Computed values

[HSE06+BSE] wurtzite boron nitride, uniaxially strained by +1.2% along [1-100]: binding energy of the first direct exciton = 0.521 eV, real part of the complex refractive index at 589 nm with excitonic effects = 2.196 [measured: unstrained BN (cubic, F-43m): refractive index 2.12; unstrained BN (hexagonal, P63/mmc): exciton binding energy 130 meV, or 0.13 eV]
[G0W0+BSE] AgZnAsS4 (I-4): binding energy of the first direct exciton = 0.377 eV, optical gap (lowest bright exciton) = 2.728 eV, real part of the complex refractive index at 589 nm with excitonic effects = 2.863